DFT results

| Formula | Case | Method | Remark | Result |
|---|---|---|---|---|
| gaseous NbH3CpCl | - | ωB97X-D3(BJ) | - | dipole moment 3.95 D |
| gaseous Mn(hfac)2(C3H6O)2 (C3H6O has SMILES CC(C)=O) | from the crystal with space group Cc, an ordered model of a disordered crystal | rev-vdW-DF2 | - | dipole moment 0.89 D; mean Mn-O bond length 2.139 Å |
| gaseous PtHCl2F(CO) | - | ωB97X-D3(BJ) | a species has a lower, rearranged form | dipole moment 4.61 D |
| gaseous AsCl2(OiPr) | name: dichloro(isopropoxy)arsine | ωB97M-V without VV10//ωB97X-D3(BJ) | - | dipole moment 1.50 D |
| gaseous Zn2Br4, the dimer of ZnBr2 | from the solid, SG I41/acd, 16 formula units in the primitive cell | rev-vdW-DF2 | - | dipole moment 0.00 D; lowest harmonic wavenumber 14 cm-1 |
| gaseous Os(C5Me5)H5 | from the crystalline phase in P21212 with Z$_{prim}$ = 4 | rev-vdW-DF2 | - | dipole moment 4.07 D; lowest harmonic wavenumber 9 cm-1; mean Os-C bond length 2.263 Å |
| gaseous Cu(acac)(PMe3) | name: (acetylacetonato)(trimethylphosphine)copper | ωB97M-V without VV10//ωB97X-D3(BJ) | - | dipole moment 3.75 D |
| gaseous Ta(OH)3Cl2 | - | ωB97X-D3(BJ) | - | dipole moment 2.68 D |